Compound & Symmetry & System & Method & Remark & Si-29 contact hyperfine constant [MHz] & A$_{dip}$(²⁹Si) (A∥ = A$_{iso}$ + 2A_dip) [MHz] \\
\hline
diamond cubic Si & Fd-3m & Se on Si's site next to a vacancy of Si, charge +1, spin 1/2, about Cs symmetry, nucleus: Si with 3 Si at 2.34 Å, with the most spin & r2SCAN on HSE06 geometries & the isotropic part lacks core polarization & -325 & -55.6 \\